Crystal, Case, Theory, "E_LUMO − E_vac of the slab after reaction, with any gaseous byproduct removed [eV]"
OH-terminated α-cristobalite SiO2(101) with 4.9 OH nm⁻² as single silanols, "reaction O-SnCl3* + H2O → O-SnCl2(OH)* + HCl (co-reactant's ligand exchange; following O-H* + SnCl4 → O-SnCl3* + HCl; the grafted Sn is bonded to one O of the surface), 1.63 nm² cell", HSE06-D3(BJ)//r²SCAN+rVV10, -3.30